optB88-vdW//rev-vdW-DF2 run on cyclo[C(CH3)(O)CHCHCHCH](ads) on Pt(111) (remark: the same calculation in rev-vdW-DF2 missed its lab check) finished: ΔE_form with CH4, H2O and H2 gases as the energy reference = 5.65 eV
r2SCAN run on R3m InGaZnO4 with 11.1% of the In atoms replaced by Si (1.4×10²¹ cm⁻³), crystalline, separate Ga and Zn layers, periodic dopants (q = 0), undoped r2SCAN cell, w/o SOC (remark: the same calculation in HSE06 missed its lab check) finished: band-filling shift of the absorption edge for as many electrons in the rigid bands of the dopant-free host = 1.350 eV, optical effective mass of the undoped host in the rigid-band approximation at the same electron concentration = 0.467 m_e, bare plasma frequency ω_p of the pristine host under rigid-band n-type doping to the same carrier density = 2.01 eV
a mean-field microkinetic model on RPBE//rev-vdW-DF2 (worse than guessing on published processes) run on Mo growth on Mo(110) by thermal ALD, half-cycle A: MoCl5, half-cycle B: Al(CH3)3, doses: 10 Pa for 2 s then 100 Pa for 10 s, with 5 s purges (remark: this model missed its lab check; saturation is unsure, as dense layers rebuild the surface; no growth of Mo, with solid C favoured; that may be false, as this functional puts deposition too far uphill) finished: net areal density of Mo atoms added per cycle at 100 °C = 0.00 atoms/nm², net areal density of Mo atoms added per cycle at 200 °C = 0.00 atoms/nm², net areal density of Mo atoms added per cycle at 300 °C = 0.00 atoms/nm², net areal density of Mo atoms added per cycle at 400 °C = 0.00 atoms/nm²
HSE06 ΔSCF on r2SCAN+rVV10 geometries run on β-Si3N4(0001) (6.0 NH2/nm², 6.0 NH/nm²), Mo atom (in Cl3H3MoN2; bonded to N and 3 Cl, and to N of the surface) of the adsorbed product of the step N-MoCl4* + N2H4 → N-MoCl3(NHNH2)* + HCl (earlier: MoCl5 binds at N-H and loses Cl as HCl), θ = 0.67 nm⁻² (remark: not checked against measurements; the product may have lower forms; about the mean of a spin-split line; functionals disagree widely; less sure for a transition metal in a compound) finished: core-level Mo 3d5/2 binding-energy shift (relative to Mo bonded to 6 C in gaseous hexacarbonylmolybdenum) = -0.25 eV